Calculated properties

1. AlMo<sub>3</sub> (space group Pm-3n, no. 223), unsupported nanowire of diameter 0.74 nm with its axis along [111], made, wire stoichiometry Al<sub>6</sub>Mo<sub>18</sub>, 24 atoms in the 1D unit cell: PBEsol on rescaled r2SCAN geometries (remark: not checked against measurements) excess energy over the bulk crystal (0 K) 1.589 eV/atom, excess energy per nominal surface area (0 K) 3.12 J/m²
2. NbSi<sub>2</sub> (space group P6<sub>2</sub>22, no. 180), freestanding 0.78 nm thick membrane with (10-11) surface orientation, made, 20-layer slab, Si-terminated on both sides, outermost Si–Si interlayer spacing 0.67 Å before relaxation: PBEsol on rescaled r2SCAN geometries (remark: not checked against measurements; partly reconstructed from the ideal cut) excess energy over the bulk crystal (0 K, surplus atoms referred to diamond Si) 0.515 eV/atom, excess energy per nominal surface area (0 K, surplus atoms referred to diamond Si) 2.22 J/m²